Formula; Symmetry; System; Theory; Remark; Result
Sr6YAl(BO3)6; R-3; N substituting for O (N_O), site (0.03, 0.87, 0.15), multiplicity 18, Wyckoff letter f; r2SCAN with HSE06 band edges; -; emission FWHM at room temperature for electron capture in charge state 0 0.76 eV
filled beta-manganese Mo3Co2N; -; Cu as a dilute alloying solute; r2SCAN; it replaces Co; "solution enthalpy at the solid solubility limit -0.03 eV; solute relaxation volume 0.8 Å³ per solute atom"